Computed values

| Crystal | System | Method | Remark | Result |
|---|---|---|---|---|
| amorphous InGaZnO4 of low density (5.53 g/cm³) | O atom (bonded to 1 Ga and 2 Zn; 3.91 Å from the defect) at interstitial H (charge +1; as a hydroxyl; nearest metals In at 2.5 Å, Zn at 2.6 Å, Zn at 2.8 Å, Ga at 2.9 Å and Zn at 3.2 Å) | HSE06 on r2SCAN geometries | such values missed their lab check; a learned potential made the glass | ¹⁷O C_Q 4.84 MHz |
| amorphous 10:1:1 indium-gallium-zinc oxide | O atom (bonded to 2 In and 1 Ga; 3.78 Å from the defect) at an O vacancy holding two H (charge +2; as one H on metal and a hydroxyl; the missing O was bonded to 3 In and 1 Zn; nearest metals In at 1.9 Å, In at 2.3 Å, Zn at 2.6 Å, In at 2.8 Å and In at 3.4 Å) | HSE06 on r2SCAN geometries | such values missed their lab check; a learned potential made the glass | ¹⁷O C_Q 4.85 MHz |
| amorphous 2:1:1 indium-gallium-zinc oxide | O atom (neighbours In at 2.09 Å (which has 5 O), In at 2.13 Å (4 O), In at 2.29 Å (6 O), In at 2.30 Å (6 O); 2.55 Å from the defect) at an O vacancy (charge +2; the missing O was bonded to 3 In; nearest metals In at 2.2 Å, In at 2.5 Å, Ga at 2.7 Å, Zn at 2.7 Å and Zn at 2.8 Å) | LAK on r2SCAN geometries | such values missed their lab check; a learned potential made the glass; includes a lasting rearrangement of the glass | ¹⁷O C_Q -2.29 MHz; asymmetry η_Q of the quadrupole coupling tensor 0.52 |
| amorphous In-Ga-Zn oxide (In:Ga:Zn = 1:1:4) | O atom (bonded to 1 In, 1 Ga and 2 Zn; 3.99 Å from the defect) at interstitial H (charge -1; as a hydroxyl; nearest metals Ga at 2.5 Å, In at 2.5 Å, In at 2.6 Å, In at 2.7 Å and Zn at 2.8 Å) | HSE06 on r2SCAN geometries | such values missed their lab check; a learned potential made the glass; it may ionize in a larger cell; metals trap two of the electrons, and in HSE06 such forms are almost never as stable as charge +1; includes a lasting rearrangement of the glass | ¹⁷O C_Q 2.07 MHz |